Calculated properties

formula  space group  system  method  lattice thermal conductivity along the c axis at 300 K (BTE, r2SCAN) [W/m·K]
Cu2Be13Te14  Pm  temperature: 300  DFT-r2SCAN  3.83